Simulation summary

adsorbed Cl atom on Co/Si-terminated CoSi(100) in the presence of preadsorbed Si (16.6 atoms nm⁻²), simulation cell of 1.56 nm² in the surface plane | optB88-vdW//rev-vdW-DF2 (remark: the same calculation in rev-vdW-DF2 missed its lab check on clean surfaces; the surface itself rearranges; the layer rearranges into a lower form than its reference; the clean surface's cell may differ in width) | weakening of adsorption relative to the clean surface (positive if weaker) -1.24 eV
dissociative electron capture by gaseous Nb(O)H to give NbH + O⁻ | CCSD(T)//ωB97X-D3(BJ) (remark: not checked against measurements; some of this molecule's thresholds have a large triples correction) | minimum energy thermochemically required for the reaction at 0 K 6.37 eV